DFT results

gas-phase reaction InH2(OSiMe3) → InH + SiMe3(OH); PBE0-D3(BJ); magnitude of the imaginary vibrational frequency at the first-order saddle point 1360 1/cm; breaking In-H bond length in the transition state 1.758 angstrom; breaking In-O bond length in the transition state 2.187 angstrom; d(O-H) of the forming bond in the transition state 1.491 angstrom
Σ5 (110)/(7-10)[001] asymmetric tilt grain boundary in diamond-cubic Si; DFT (r2SCAN) (remark: from thin grains and few k-points, so it can be tenths of an eV off); highest occupied state energy referenced to the bulk valence-band maximum -0.06 eV; lowest empty level relative to the bulk CBM 0.09 eV
acac(ads) + NH3(ads) → Hacac(ads) + NH2(ads) on Ru(10-15), Hacac: acetylacetone (enol), acac: acetylacetonate; harmonic transition-state theory on RPBE//rev-vdW-DF2; log10 of the forward rate constant in s⁻¹ at 200 °C, per site at unit coverages 4.2; log10 of the forward rate constant in s⁻¹ at 300 °C, per site at unit coverages 5.6; log10 of the forward rate constant in s⁻¹ at 400 °C, per site at unit coverages 6.6; common logarithm of the rate constant of the back reaction in s⁻¹ per site, at 300 °C and unit coverages 7.9
β-silicon nitride, O interstitial (O_{i}), net spin 1 μB at charge +1 and 0 μB at charge 0, in a metastable form at charge 0; HISS (remark: such barriers missed their lab check, and real ones can be far lower); hole capture barrier from Marcus theory (initial charge state 0) 0.00 eV
alpha-quartz SiO2 (space group P3221), interstitial H next to interstitial O, net spin 1 μB at charge 0 and 0 μB at charge -1, in a metastable form at charge 0; DD-r²SCAN (remark: such values missed their lab check); vertical emission energy for recombination of a conduction band electron with the defect in charge state 0 2.85 eV; vertical excitation energy from the defect level to the CBM, initial charge state -1 8.48 eV; vertical transition energy for radiative hole capture, initial charge state -1 2.10 eV; vertical excitation energy from the VBM to the defect level, initial charge state 0 7.73 eV
elementary step *SiCl → *Cl + *Si on W(110); optB88-vdW//rev-vdW-DF2 (remark: the same calculation in rev-vdW-DF2 missed its lab check; the saddle is mainly another motion than the bond's breaking); activation energy from the adsorbed reactant 0.41 eV
monoclinic P21/c Hf0.5Zr0.5O2 co-doped with In (12.5%) and Ta (12.5%) on the cation sublattice, stress-free, one quasi-random Hf12Zr12In4Ta4O64 cell; r²SCAN+rVV10 (remark: not checked against measurements); direction-averaged optical permittivity 4.80
Y in place of Zr paired with a vacancy of O at the 180° domain wall on (100) in polar orthorhombic (Pca21) ZrO2, with the tetragonal pattern reversed and the polar layers in register, charge +1, defect at (0, 0, 0) and (0.25, -0.25, 0.25) of the non-polar parent's cell, 3-fold O site, one defect per 51 Å² of wall, wall moving with oxygen crossing the cation plane; PBEsol on r²SCAN+rVV10 geometries (remark: not checked against measurements); Eb of the pristine domain wall (same wall area) 0.086 eV
the gas-phase reaction MoO2Br2 + HOSiH2OSiH2OH → MoO(OSiH2OSiH2OH)(OH)Br2, second reactant: a molecular model of a pair of neighbouring silanols; surface modeled: silica; ωB97X-D3(BJ) (remark: the new group bends back onto the metal, which a surface may not allow); new Mo–O bond length in the product 1.85 angstrom; BO_Mayer(Mo–O) of the new bond in the product 0.95; new H–O bond length in the product 0.97 angstrom; partial charge on the product's molybdenum atom (Hirshfeld scheme) 0.90 e
vacancy of oxygen at the 180-degree domain wall on (100) in polar orthorhombic (Pca21) ZrO2, with the tetragonal pattern kept and the polar layers in register, charge 0, defect at (0.25, 0.75, 0.25) of the non-polar parent's cell, 3-fold O site, one defect per 51 Å² of wall, wall moving with oxygen staying in its cation tetrahedron; r²SCAN+rVV10 (remark: not checked against measurements; the wall slides freely from some places; the fixed cell favours places midway through a step; depends on the cell's width); overall activation energy for the domain wall to cross the defect, easier direction 0.353 eV; overall migration barrier of the domain wall past the defect in the harder direction 0.368 eV
reduced-density amorphous InGaZnO4 (ρ = 4.75 g cm⁻³), Zn atom (bonded to 4 O; 3.59 Å from the defect) at an O vacancy (charge 0; the missing O was bonded to 3 In and 1 Ga; nearest metals In at 1.6 Å, In at 2.2 Å, In at 2.5 Å, Ga at 2.6 Å and Zn at 3.4 Å); HSE06 on r²SCAN geometries (remark: such values missed their lab check; a learned potential made the glass); ⁶⁷Zn NQCC (C_Q) 32.2 MHz
Al–Cl bond cleavage (Al(CH3CH(CH2)CH3)2Cl* → Al(CH3CH(CH2)CH3)2* + Cl*) on the Al/Sc termination of Al3Sc(111); optB88-vdW//rev-vdW-DF2 (remark: the same calculation in rev-vdW-DF2 missed its lab check; no saddle, as the path falls straight to the products); E_max(proposed path) − E(adsorbed reactant) 0.21 eV; maximum energy along the proposed reaction path, relative to the gas-phase reactant -1.80 eV
amorphous In-Ga-Zn-O (In:Ga:Zn = 2:1:1), Zn atom (bonded to 4 O; 2.69 Å from the defect) at an O vacancy (charge 0; the missing O was bonded to 2 In and 2 Zn; nearest metals In at 1.3 Å, In at 1.8 Å, Zn at 2.3 Å, Zn at 2.7 Å and Ga at 3.5 Å); DFT (r2SCAN) (remark: such values missed their lab check; a learned potential made the glass; includes a lasting rearrangement of the glass); ⁶⁷Zn NQCC (C_Q) 33.4 MHz; asymmetry ηQ of the quadrupole coupling tensor 0.24
clean Si(001)-(2×1) under +1.5% biaxial strain, reaction Ga (second layer) + Si (top layer) → Ga (top layer) + Si (second layer) (direct exchange between the top two layers; the two bonded atoms swap places directly, with no adatom or vacancy to help), 2.44 nm² cell; r²SCAN+rVV10 (remark: not checked against measurements; a bare dimer is flat rather than buckled in some state; on this stretched face a flat dimer may be lower); reaction barrier 1.54 eV; reverse barrier 2.00 eV
CH3NCCH(ads) → CH2NCCH(ads) + H(ads) on CoAl(110) with mixed Al/Co termination; harmonic transition-state theory on r²SCAN+rVV10//rev-vdW-DF2 (remark: the same calculation in rev-vdW-DF2 missed its lab check on barriers; the slab's lower magnetic state isn't used); log10 of the forward rate constant in s⁻¹ at 200 °C 7.2; log10 of the forward rate constant in s⁻¹ at 300 °C 8.2; log10 of the forward rate constant in s⁻¹ at 400 °C 9.0; common logarithm of the rate constant of the back reaction in s⁻¹ per site, at 300 °C and unit coverages 4.3
amorphous In-Ga-Zn-O (In:Ga:Zn = 4:2:3), In atom (bonded to 6 O; 2.92 Å from the defect) at interstitial H (charge -1; as H on metal; nearest metals Zn at 1.6 Å, In at 2.1 Å, In at 2.9 Å, In at 3.0 Å and In at 3.1 Å); LAK on r²SCAN geometries (remark: such values missed their lab check, which had only other elements; a learned potential made the glass; usually not the lowest form at this charge); ¹¹⁵In nuclear quadrupole coupling constant (C_Q) -123 MHz
MoCl5* + Al* -> MoCl4* + AlCl* on Mo (110); harmonic transition-state theory on optB88-vdW//rev-vdW-DF2 (remark: the same calculation in rev-vdW-DF2 missed its lab check on barriers; close to its periodic image, so may depend on the cell's size; only an estimate, as no saddle converged; further bonds break past the saddle); log10 of the forward rate constant in s⁻¹ at 200 °C, per site at unit coverages 8.9; log10 of the forward rate constant in s⁻¹ at 300 °C, per site at unit coverages 9.6; log10 of the forward rate constant in s⁻¹ at 400 °C, per site at unit coverages 10.0; common logarithm of the rate constant of the back reaction in s⁻¹ per site, at 300 °C and unit coverages -1.0
zirconium nitride (space group Fm-3m), solute W atoms, rich limits set by the pure elements or spontaneous vacancies, ignoring other compounds; PBEsol on r²SCAN geometries (remark: the same calculation in r2SCAN missed its lab check); activation energy for Zr-vacancy-mediated diffusion at equilibrium under Zr-rich conditions, referenced to the most stable site 6.90 eV; equilibrium Ea for Zr-vacancy-assisted diffusion from the ground-state site, N-rich 3.93 eV
gaseous SiF2(OH)2; PBE0-D3(BJ); total dipole moment 2.36 D; E(HOMO) -10.24 eV; calculated E_gap (HOMO-LUMO) 9.59 eV; E_ZPE 91.8 kJ/mol; standard absolute molar entropy, 298 K 331 J/(mol K); harmonic wavenumber of the strongest infrared band 1010 1/cm
indium arsenide (space group F-43m), full 60° dislocation, Burgers vector 1/2⟨110⟩, line along ⟨110⟩, glide plane (111), core structure: glide set, with a 5/7 ring and a single period, dipole array with cores 21 Å apart; DFT (r2SCAN) (remark: not checked against measurements; the cell has little or no gap, so it may not be converged); dislocation core energy per unit length (core radius rc = b), average of the As and In cores 0.237 eV/Å; E/L (core + elastic), As/In core average 0.726 eV/Å
polar orthorhombic (Pca21) HfO2 with Y on 12.5% of the cation sites, Ti on 6.25% of the cation sites and compensating vacancies on 3.12% of the O sites, stress-free, one quasi-random Hf26Y4Ti2O62 cell; DFT (LDA) (remark: not checked against measurements; the polar phase is strongly distorted); Hill average of the bulk modulus, KH 225 GPa; modulus of rigidity (Hill average) 96 GPa
CaCu2Ge2 (space group I4/mmm), r2SCAN structure; HSE06 + Boltzmann transport with a constant mean free path (remark: the same calculation in r2SCAN missed its lab check); low-field ordinary Hall constant at 295 K for a field applied along the a direction (positive if hole-like) 1.40 ×10⁻¹⁰ m³/C; low-field ordinary Hall coefficient RH at 295 K for B ∥ c 0.063 ×10⁻¹⁰ m³/C; ordinary Hall coefficient R0 in the weak-field limit at 295 K, averaged over directions (negative for electron-like carriers) 0.951 ×10⁻¹⁰ m³/C
Ni(CH2CHCH2)Cp adsorbed on Al/Ni-terminated NiAl(110) precovered with 3.2 I per nm², 0.94 nm² cell; rev-vdW-DF2 (remark: this method missed its lab check on clean surfaces); formation energy (against Ni(CH2CHCH2)Cp(g)) -0.68 eV; change in adsorption energy relative to the clean surface (positive = weaker binding) -0.08 eV
gas-phase bond fission of VCl3I yielding VCl3 + I; ωB97M-V//ωB97X-D3(BJ) (remark: not checked against measurements; unsure, as CCSD(T) disagrees); bond dissociation energy at 0 K 1.35 eV
(0001)-oriented titanium with a clean surface, etch step CH3F(g) → CH3 (on 3 Ti) + F (on 3 Ti) (CH3F breaking its C-F bond), 1.19 nm² cell; r²SCAN+rVV10 (remark: r2SCAN+rVV10's magnetism here may be an artefact); F-C separation at the saddle point (bond broken in the reaction) 1.64 angstrom; ν_imag of the transition state (lower bound) 810 1/cm
amorphous Al2O3 with 7.2 OH/nm², bis(ethylcyclopentadienyl)ruthenium adsorbed on a full inhibitor layer of bis(dimethylamino)dimethylsilane (bound by SiMe2(NMe2)2 + H* → SiC4H12N* + C2H7N; 1.8 per nm²), 1.11 nm² cell; transition-state theory on r²SCAN+rVV10 (remark: not checked against measurements; one patch of a glass that a learned potential made; the slab has a lower form; with estimated vibrations); Arrhenius desorption activation energy of the intact molecule at 250 °C 0.60 eV; log₁₀ of the Arrhenius prefactor for desorption of the intact molecule, in s⁻¹, at 250 °C 18.2; log10 of the rate constant for non-dissociative desorption in s⁻¹ at 150 °C 11.1; log10 of the rate constant for non-dissociative desorption in s⁻¹ at 250 °C 12.5
amorphous In-Ga-Zn-O (In:Ga:Zn = 4:1:1), O atom (bonded to 3 In; to 3 In and 1 Zn without the defect; 2.56 Å from the defect) at an O vacancy (charge +2; the missing O was bonded to 3 In and 1 Zn; nearest metals In at 2.3 Å, In at 2.4 Å, In at 2.4 Å, Zn at 2.7 Å and Ga at 3.6 Å); LAK on r²SCAN geometries (remark: such values missed their lab check; a learned potential made the glass; includes a lasting rearrangement of the glass); ¹⁷O quadrupole coupling constant (C_Q) 4.88 MHz
Mg2Ir5B2As (space group P4/mbm), r2SCAN structure; r²SCAN + Boltzmann transport with a constant mean free path (remark: this method missed its lab check; may not be converged; the bands' parts of the mean Hall coefficient nearly cancel, so unequal scattering could change even its sign; so anisotropic that a polycrystal's value can lie far from the mean); low-field ordinary Hall constant at 295 K for a field applied along the a direction (positive if hole-like) 2.08 ×10⁻¹⁰ m³/C; low-field ordinary Hall coefficient RH at 295 K for B ∥ c -5.39 ×10⁻¹⁰ m³/C; ordinary Hall coefficient R0 in the weak-field limit at 295 K, averaged over directions (negative for electron-like carriers) -0.408 ×10⁻¹⁰ m³/C
β-gallium oxide, Ga monovacancy (VGa), charge -1, spin 1, on the Ga site with 4 O at a mean 1.84 Å, about C2h symmetry, nucleus: O with 4 Ga at 1.88 to 2.10 Å, 2.74 Å from the atom with the most spin, mean of 4 alike; hybrid DFT (HSE06); p contribution to the site's PAW-sphere spin magnetisation 0.022 electrons
clean (111) facet of Cu, reaction C5H7O2* + H2 → Hacac + H* at a full inhibitor layer of acetylacetone (enol) (bound by Hacac → C5H7O2* + ½ H2; 2.7 per nm²), 1.48 nm² cell; optB88-vdW//r²SCAN+rVV10 (remark: r2SCAN+rVV10 missed its lab check on layers' densities and losses); apparent barrier (transition state vs. separated reactants) 0.58 eV; max ΔE‡ from a minimum on the path 0.55 eV; reaction energy with the products still adsorbed, referenced to the separated reactants 0.11 eV; reaction energy from the separated reactants to the separated products 0.67 eV; byproduct desorption energy, E_des 0.56 eV
Hf(OMe)4 adsorbed on hydroxylated anatase TiO2(001), with 4.7 terminal OH per nm², coverage 0.78 per nm², intact; ωB97M-V//r²SCAN+rVV10 (remark: not checked against measurements; the real surface's reconstruction is left out; counts from the monomer, though the vapour can be largely dimers); Ead (negative values indicate attraction to the surface) -2.85 eV
wurtzite AlN with Lu on 50% of the cation sites, stress-free, one quasi-random Al24Lu24N48 cell, uniform polarization reversal through the layered hexagonal structure; DFT-PBEsol (remark: not checked against measurements); polarisation switching barrier 81.7 meV per formula unit; ΔE between final and initial polarization states, E_final − E_initial, with dopants kept on their original sites 4.1 meV per formula unit; Ps along c (ΔP/2) 88.7 μC cm⁻²